First-principles data

RPBE//rev-vdW-DF2 predicts that the reaction Ru(Me-amd)* → Ru(CH3NC(CH3)NCH2)* + H* on Ru(0001) (Me-amd: N,N'-dimethylacetamidinate) (remark: this method puts whole depositions too far uphill) has a reaction energy (each species adsorbed separately) of -0.53 eV. r²SCAN+rVV10//rev-vdW-DF2 gives the reaction SiH2N(CH3)2* → SiHN(CH3)2* + H* on Mo(321) (remark: not checked against measurements) a reaction energy (each species adsorbed separately) of -0.64 eV.